First-principles data

## α-cristobalite SiO2(101) with 4.9 single silanols per nm², reaction O-SiH2I* + O → O-SiHI* + OH (hydrogen abstraction by a radical; following O-H* + SiH2I2 → O-SiH2I* + HI; the grafted Si is bonded to one O of the surface), 1.63 nm² cell
RPBE//r2SCAN+rVV10 results
remark: not checked against measurements; a spin crossing wasn't calculated; a structure isn't fully relaxed; no saddle was found
overall barrier (largest rise from any state to a later one, desorption included): 0.28 eV